Computed values

Compound  Symmetry  Method  Remark  Energy of formation [eV per atom]
NaLi2As  Fm-3m  LDA  -  -0.65
InB3N3P  P3m1  PBE+D3(BJ)  -  0.47
TiSnS2Se2  Pm  PBE+D3(BJ)  -  -0.78
SnGeO2  Cmc2_1  MACE-MPA-0 (machine-learned potential)  doubtful: it includes the strain energy of another functional's geometry  -1.21
Ti3SnO8  P-4  BLYP  -  -2.77
CrNb2Si6  C222  r2SCAN+rVV10  doubtful: it includes the strain energy of another functional's geometry  -0.39
Au3Al2GaSe6  Cm  PBE  doubtful: it includes the strain energy of another functional's geometry  -0.32
BiAlPAs  P3m1  PBE  -  -0.07
Sc4YN5  Immm  r2SCAN+rVV10  -  -2.18
AlGa2ScO6  R3  LDA  doubtful: it includes the strain energy of another functional's geometry  -2.84
K2Si3C  R32  PBE  -  0.45
VNb3C2  P3m1  PBE  -  -0.50